Computed values

crystal & space group & functional & remark & result \\
\hline
Mg$_{2}$NiSi & P6$_{3}$/mmc & MS-PBEl & doubtful: it includes the strain energy of another functional's geometry & E$_{f}$ -0.22 eV per atom \\
Sr$_{4}$Au$_{4}$InAg$_{3}$ & P1 & DFT (LDA) & doubtful: it includes the strain energy of another functional's geometry & E$_{mix}$ (ref. SrAuAg and SrAuIn, both C2/m) 10.78 meV per atom \\